Simulation summary

orthorhombic lithium lanthanum manganese oxide LiLaMn2O6 in Pmc21 by PBE+U => unit cell dimension a 7.658 Å, b lattice parameter 5.309 Å, unit cell dimension c 5.419 Å
tetragonal lithium titanium molybdenum oxide Li2TiMoO6 in P4/mmm, at 10 GPa by PBE => unit cell dimension a 3.790 Å, unit cell dimension c 7.596 Å, theoretical density 3.861 g cm⁻³, average nearest-neighbour interatomic distance 1.962 Å, shortest Li–neighbor distance in the first coordination shell 2.282 Å, largest Li–ligand distance in the first coordination shell 2.282 Å
tetragonal intermetallic Mn2FeNi in P4/mmm by PBEsol => unit cell dimension a 2.830 Å, unit cell dimension c 5.597 Å, theoretical density 8.312 g cm⁻³, average nearest-neighbour interatomic distance 2.432 Å
Cs2SnBr3I3 in Fmm2, +1.5% biaxial strain in the (001) plane by PBE => unit cell dimension a 11.77 Å, b lattice parameter 11.90 Å, unit cell dimension c 11.60 Å, theoretical density 4.110 g cm⁻³, average nearest-neighbour interatomic distance 3.068 Å, shortest I–neighbor distance in the first coordination shell 2.893 Å
trigonal W2Mo2S5Se3 in P3m1, (0001) plane strained biaxially by +3% by PBE+D3(BJ) => unit cell dimension a 3.294 Å, unit cell dimension c 24.41 Å, theoretical density 6.926 g cm⁻³, average nearest-neighbour interatomic distance 2.468 Å, shortest S–neighbor distance in the first coordination shell 2.430 Å, largest S–ligand distance in the first coordination shell 2.435 Å
FeRu in P4/mmm by PBEsol (remark: doubtful) => unit cell dimension a 2.570 Å, unit cell dimension c 3.546 Å, theoretical density 11.13 g cm⁻³, average nearest-neighbour interatomic distance 2.539 Å
Ba4Hf3VO12 in P4/mmm by PBE+U => unit cell dimension a 4.170 Å, unit cell dimension c 16.44 Å
rhombohedral Sn3SiO8 in R-3 by PBEsol => unit cell dimension a 6.907 Å, unit cell dimension c 8.818 Å, theoretical density 7.003 g cm⁻³, average nearest-neighbour interatomic distance 1.905 Å, shortest Sn–neighbor distance in the first coordination shell 2.006 Å, largest Sn–ligand distance in the first coordination shell 2.164 Å